AFQMC on cohesion (with the RPA's size correction) gives trigonal barium strontium bromide (BaSr2Br6) (P-31m) a cohesive energy from auxiliary-field quantum Monte Carlo of 3.962 eV per atom and a fraction of the cohesive energy due to electron correlation of 21 %.

AFQMC on cohesion (with the RPA's size correction) gives Si2(CN2)N2 (Aea2) a cohesive energy from auxiliary-field quantum Monte Carlo of 5.93 eV per atom and a fraction of the cohesive energy due to electron correlation of 37 %.

AFQMC on cohesion (with the RPA's size correction) gives monoclinic calcium monoaluminate (CaAl2O4) (P2_1/m) a cohesive energy from auxiliary-field quantum Monte Carlo of 6.21 eV per atom and a fraction of the cohesive energy due to electron correlation of 30 %.

AFQMC on cohesion (with the RPA's size correction) predicts that tetragonal ordered LiIn0.5Al0.5Te2 (I-4) has a cohesive energy from auxiliary-field quantum Monte Carlo of 3.19 eV per atom and a fraction of the cohesive energy due to electron correlation of 37.9 %.